{"formula": "tetragonal CrCs2ClBr5", "sg": "I4mm, no. 107", "xc": "r2SCAN", "ρ [g cm⁻³]": 4.176, "average distance from each atom to its closest neighbor [Å]": 2.715, "cell length a [Å]": 7.223, "c-axis length [Å]": 11.47, "⟨d⟩ from the Cr site to its 6 NNs [Å]": 2.473}